DFT results

Task: estimate the rev-vdW-DF2 result for the surface reaction CFO_ads → CF_ads + O_ads on single-crystal Rh(100) (remark: this method missed its lab check).
Answer: forward barrier E_a,fwd, referenced to the adsorbed reactant 1.06 eV